{"formula": "Y3AlO6", "sg": "Cmc21", "xc": "r2SCAN", "formation energy per atom [eV per atom]": -3.74}
{"formula": "Cu2BeGeSe4", "sg": "I-42m", "xc": "r²SCAN+rVV10", "formation energy per atom [eV per atom]": -0.42}
{"formula": "BeSiSb2", "sg": "I-42d", "xc": "r²SCAN+rVV10", "formation energy per atom [eV per atom]": 0.04}
{"formula": "InGaAl2O6", "sg": "C2/c", "xc": "r2SCAN", "formation energy per atom [eV per atom]": -2.54}
{"formula": "ZnGaPS", "sg": "R3m", "xc": "r²SCAN+rVV10", "formation energy per atom [eV per atom]": -0.72}
{"formula": "Hf2TiN2", "sg": "Immm", "xc": "r2SCAN", "formation energy per atom [eV per atom]": -1.52}
{"formula": "ordered In0.5Al0.5N", "sg": "Pna21", "xc": "r2SCAN", "formation energy per atom [eV per atom]": -0.85}
{"formula": "AuTl2", "sg": "I4/mcm", "xc": "r2SCAN", "formation energy per atom [eV per atom]": -0.04}